gaseous SiH2⁻ (doublet, anion of: silylene) was studied in ωB97X-D3(BJ), where its Si-H distance (center to ligand) equals 1.546 Å and its H-Si-H angle equals 93 degrees.
the third transition state in the aqueous cleavage of the Si-H bond of SiF3-H by F⁻ (3 further explicit waters, etchant at 1 mol/L, associative path; at this point: Si-H breaks and 3 H transfers) was studied in B3LYP-D4/C-PCM, where its Si-H distance (bond to the leaving group) equals 1.643 Å and its magnitude of the imaginary frequency equals 809 cm-1.
Within B3LYP-D4/C-PCM, aqueous Si(OH)F2-H (before any attack on the bond shown by the dash) is found to have a Si-H distance (bond to the leaving group) of 1.456 Å.
the gas-phase abstraction SiH(N(CH3)2)3 + OH → Si(N(CH3)2)3 + H2O was studied in ωB97X-D3(BJ), where its Si-H distance (reacting bond in the first reactant) equals 1.49 Å, its Si-H Mayer bond order (reacting bond in the first reactant) equals 0.97 and its Hirshfeld charge on the Si in the first reactant equals 0.41 e.
the transition state for conversion of SiH<sub>2</sub>Cl<sub>2</sub> and (CH<sub>3</sub>)<sub>3</sub>CNH<sub>2</sub> into SiHCl<sub>2</sub>NHC(CH<sub>3</sub>)<sub>3</sub> and H<sub>2</sub> by homogeneous vapor-phase protonolysis (singlet path) was studied in ωB97X-D3(BJ), where its Si-H distance (breaking bond) equals 1.83 Å, its Si-H Mayer bond order (breaking bond) equals 0.51, its H-N distance (breaking bond) equals 1.26 Å, its H-N Mayer bond order (breaking bond) equals 0.40, its Si-N distance (forming bond) equals 1.83 Å and its Si-N Mayer bond order (forming bond) equals 0.81.
Within ωB97X-D3(BJ), the gas-phase insertion TS for SiH<sub>2</sub>(CH<sub>3</sub>)<sub>2</sub> + SiH<sub>2</sub> → CH<sub>3</sub>SiH(CH<sub>3</sub>)SiH<sub>3</sub> (singlet path, step 2 of 2) is found to have a Si-H distance (bond that the reaction breaks) of 1.65 Å, a Si-H Mayer bond order (bond that the reaction breaks) of 0.48, a Si-Si distance (bond that the reaction forms) of 2.49 Å, a Si-Si Mayer bond order (bond that the reaction forms) of 0.59, a Si-H distance (bond that the reaction forms) of 1.68 Å and a Si-H Mayer bond order (bond that the reaction forms) of 0.47.
Within PBE0-D3(BJ), gaseous SiH2(NH3) is found to have a Si-H distance (centre to ligand) of 1.528 Å, a Si-N distance (centre to ligand) of 2.035 Å, an intrinsic atomic orbital charge on the central Si of -0.01 e and a Bader charge on the central Si of 1.35 e.
Within B3LYP-D4/C-PCM, the first transition state in the aqueous cleavage of the Si-H bond of Si(OSiH3)(SiH3)(OH)-H (a cluster model of silicon with oxygen) by OH⁻ (3 further explicit waters, etchant at 1 mol/L, associative path; at this point: Si-O forms and 2 H transfers) is found to have a Si-H distance (bond to the leaving group) of 1.482 Å, a magnitude of the imaginary frequency of 583 cm-1, a Si-O distance (forming bond) of 2.958 Å and an angle between the forming bond and the bond to the leaving group of 73 degrees.
the gas-phase ligand exchange SiHCl3 + Al(CH3)3 → SiCl3CH3 + AlH(CH3)2 was studied in ωB97X-D3(BJ), where its Si-H distance (reacting bond in the first reactant) equals 1.47 Å, its Si-H Mayer bond order (reacting bond in the first reactant) equals 0.94, its Hirshfeld charge on the Si in the first reactant equals 0.35 e, its Al-C distance (reacting bond in the second reactant) equals 1.96 Å, its Al-C Mayer bond order (reacting bond in the second reactant) equals 1.05 and its Hirshfeld charge on the Al in the second reactant equals 0.59 e.
Within ωB97X-D3(BJ), gaseous SiH2(PH3)⁺ (doublet, cation of: dihydrido(phosphine)silicon) is found to have a Si-H distance (center to ligand) of 1.476 Å, a Si-P distance of 2.282 Å, a H-Si-H angle of 118 degrees and a H-Si-P angle of 104 degrees.
gaseous SiH3F was studied in PBE0-D3(BJ), where its Si-H distance (centre to ligand) equals 1.481 Å, its Si-F distance (centre to ligand) equals 1.601 Å, its intrinsic atomic orbital charge on the central Si equals 1.01 e and its Bader charge on the central Si equals 2.88 e.
gaseous SiH2Cl⁻ (singlet, anion of: chlorosilyl radical) was studied in ωB97X-D3(BJ), where its Si-H distance (center to ligand) equals 1.535 Å, its Si-Cl distance equals 2.243 Å, its Cl-Si-H angle equals 95 degrees and its H-Si-H angle equals 93 degrees.
the second intermediate in the aqueous cleavage of the Si-H bond of SiF3-H by HF2⁻ (3 further explicit waters, etchant at 1 mol/L, associative path; at this point: adduct) was studied in B3LYP-D4/C-PCM, where its Si-H distance (bond to the leaving group) equals 1.499 Å.
gaseous SiH(OEt)⁺ (doublet, cation of: ethoxohydridosilicon) was studied in ωB97X-D3(BJ), where its Si-H distance (center to ligand) equals 1.502 Å, its Si-O distance equals 1.556 Å and its H-Si-O angle equals 112 degrees.
Within PBE0-D3(BJ), gaseous SiH3(SH) is found to have a Si-H distance (centre to ligand) of 1.481 Å, a Si-S distance (centre to ligand) of 2.139 Å, an intrinsic atomic orbital charge on the central Si of 0.58 e and a Bader charge on the central Si of 2.69 e.
Within ωB97X-D3(BJ), gaseous SiH3 (name: silyl radical) is found to have a Si-H distance (center to ligand) of 1.484 Å and a H-Si-H angle of 111 degrees.
Within B3LYP-D4/C-PCM, the intermediate in the aqueous cleavage of the Si-H bond of Si(OH)-H on an edge of a ten-atom cage cut from silicon and capped with H, as on a (100) face (a cluster model of silicon) by HF (3 further explicit waters, etchant at 1 mol/L, associative path; at this point: adduct) is found to have a Si-H distance (bond to the leaving group) of 1.494 Å, a Si-F distance (new bond) of 1.845 Å and an angle between the new bond and the bond to the leaving group of 87 degrees.
Within ωB97X-D3(BJ), the transition state for gas-phase oxidative addition of SiH4 to PtCl2(CO) to give PtH(SiH3)Cl2(CO) (singlet path, step 2 of 2) is found to have a Si-H distance (bond that the reaction breaks) of 2.05 Å, a Si-H Mayer bond order (bond that the reaction breaks) of 0.21, a Pt-Si distance (bond that the reaction forms) of 2.34 Å, a Pt-Si Mayer bond order (bond that the reaction forms) of 0.84, a Pt-H distance (bond that the reaction forms) of 1.58 Å and a Pt-H Mayer bond order (bond that the reaction forms) of 0.67.
the reactant complex of the gas-phase protolysis SiH2Cl2 + N2H4 → SiHCl2NHNH2 + H2 (singlet) was studied in ωB97X-D3(BJ), where its Si-H distance (bond that the reaction breaks) equals 1.48 Å, its Si-H Mayer bond order (bond that the reaction breaks) equals 0.93, its H-N distance (bond that the reaction breaks) equals 1.02 Å, its H-N Mayer bond order (bond that the reaction breaks) equals 0.96, its Si-N distance (bond that the reaction forms) equals 2.28 Å and its Si-N Mayer bond order (bond that the reaction forms) equals 0.37.
the second transition state in the aqueous cleavage of the Si-H bond of Si(OH)2F-H by HF2⁻ (3 further explicit waters, etchant at 1 mol/L, associative path; at this point: Si-H breaks and H transfer) was studied in B3LYP-D4/C-PCM, where its Si-H distance (bond to the leaving group) equals 1.751 Å and its magnitude of the imaginary frequency equals 517 cm-1.
the second transition state in the aqueous cleavage of the Si-H bond of Si(BH3⁻)(SiH3)(OH)-H (a cluster model of silicon with boron) by F⁻ (3 further explicit waters, etchant at 1 mol/L, associative path; at this point: Si-H breaks and 2 H transfers) was studied in B3LYP-D4/C-PCM (remark: continuum solvation is poor at so high a charge), where its Si-H distance (bond to the leaving group) equals 2.362 Å and its magnitude of the imaginary frequency equals 271 cm-1.
Within B3LYP-D4/C-PCM, the first transition state in the aqueous cleavage of the Si-H bond of Si(GeH3)(SiH3)2-H (a cluster model of SiGe) by HF (3 further explicit waters, etchant at 1 mol/L, associative path; at this point: Si-F forms and 2 H transfers) is found to have a Si-H distance (bond to the leaving group) of 1.488 Å, a magnitude of the imaginary frequency of 475 cm-1, a Si-F distance (forming bond) of 1.903 Å and an angle between the forming bond and the bond to the leaving group of 87 degrees.
the second transition state in the aqueous cleavage of the Si-H bond of Si(GeH3)2F-H (a cluster model of SiGe) by HF2⁻ (3 further explicit waters, etchant at 1 mol/L, associative path; at this point: Si-F forms and H transfer) was studied in B3LYP-D4/C-PCM, where its Si-H distance (bond to the leaving group) equals 1.504 Å, its magnitude of the imaginary frequency equals 225 cm-1, its Si-F distance (forming bond) equals 2.263 Å and its angle between the forming bond and the bond to the leaving group equals 177 degrees.
Within B3LYP-D4/C-PCM, the second transition state in the aqueous cleavage of the Si-H bond of Si(GeH3)(OH)2-H (a cluster model of SiGe) by HF2⁻ (3 further explicit waters, etchant at 1 mol/L, associative path; at this point: Si-H breaks and H transfer) is found to have a Si-H distance (bond to the leaving group) of 1.845 Å and a magnitude of the imaginary frequency of 340 cm-1.